Formula & Theory & Remark & Activation barrier relative to the adsorbed reactant [eV] \\
\hline
CFCO* dissociation into CF* and CO* on Ru(0001) & r²SCAN+rVV10//rev-vdW-DF2 & the same calculation in rev-vdW-DF2 missed its lab check & 0.30 \\
the reaction Mo(PF2)(PF3)2* → Mo(PF3)2* + PF2* on Mo(110) & optB88-vdW//rev-vdW-DF2 & the same calculation in rev-vdW-DF2 missed its lab check & 0.45 \\